## LaPt3Ge (P4mm)
PET-OMat-S (machine-learned potential) results
elastic constant C44: 52.85 GPa
Poisson's ratio (Hill): 0.333
polycrystalline longitudinal sound velocity: 3.795 km s⁻¹
transverse elastic wave velocity in the polycrystal: 1.900 km s⁻¹
elastic-constant Debye temperature TD: 234.9 K